Crystal & System & Theory & Remark & Result \\
\hline
(101̄0) surface of β-Si₃N₄ terminated by NH₂ (4.5 nm⁻²) and NH (4.5 nm⁻²) & etch step (*N)3SiF + HCl(g) → (*N)2SiClF + *NH (HCl breaking the Si-N back bond), in-plane cell area of 1.32 nm² & r²SCAN+rVV10 & charges from the smooth valence density & total Bader charge of the gas-derived atoms in the adsorbed product state -0.32 e \\
clean InAs(110) & etch step PF3(g) → F (on 1 In) + PF2 (on 1 As) (PF3 breaking its P-F bond), in-plane cell area of 1.57 nm² & r²SCAN+rVV10 & the saddle may be that of another motion; charges from the smooth valence density & total QTAIM charge of the gas-derived atoms at the transition state -0.63 e \\
bare bixbyite Y2O3(111) & etch step Br2(g) → Br (on 1 O) + Br (on 3 Y) (Br2 breaking its Br-Br bond), 1.94 nm² cell & r²SCAN+rVV10 & charges from the smooth valence density & total Bader charge of the gas-derived atoms in the adsorbed product state -0.59 e \\